Computed values

crystal & case & functional & remark & diffusion activation energy of the defect (charge state +1, 100–400 °C) [eV] & log10 of the diffusion pre-exponential factor D$_0$ in cm²/s, charge state +1, 100 to 400 °C \\
\hline
interstitial H in amorphous In-Hf-Zn oxide (In:Hf:Zn = 3:1:2) & 145-atom sample no. 4 & HSE06 (relaxed in HSE06) + transition-state theory with r2SCAN prefactors & a learned potential made the glass; the activation energy is too high, to judge by measurements on In-Ga-Zn oxides & 1.17 & -2.4 \\